First-principles data

With PET-OMat-S (machine-learned potential), we obtain for In6Sn6P2N in C2/m, no. 12 a shear modulus (Hill average) of 7.56 GPa, a Young's modulus (Hill average) of 21.31 GPa, a Poisson's ratio (Hill average) of 0.408, a longitudinal speed of sound in a polycrystal of 2.760 km/s, a transverse speed of sound in a polycrystal of 1.086 km/s and an elastic Debye temperature of 124.5 K.

With DFT-HSE06, we obtain for W5Mo3 in P4/mmm a shear modulus (Hill average) of 161.5 GPa, a Young's modulus (Hill average) of 414.3 GPa, an elastic constant C11 of 580.6 GPa, an elastic constant C12 of 185.1 GPa, an elastic constant C13 of 188.4 GPa and an elastic constant C33 of 575.4 GPa.

Calculations on BaIn2O4 in R-3m with r2SCAN+D3(BJ) yield a shear modulus (Hill average) of 27.17 GPa, a Young's modulus (Hill average) of 74.73 GPa, an elastic constant C11 of 111.4 GPa, an elastic constant C12 of 78.15 GPa, an elastic constant C13 of 89.24 GPa and an elastic constant C33 of 205.6 GPa.

Calculations on GaSCl in R3m, no. 160 with r2SCAN+D3(BJ) yield a shear modulus (Hill average) of 16.71 GPa, a Young's modulus (Hill average) of 42.37 GPa, an elastic constant C11 of 97.37 GPa, an elastic constant C12 of 28.16 GPa and an elastic constant C13 of 7.48 GPa.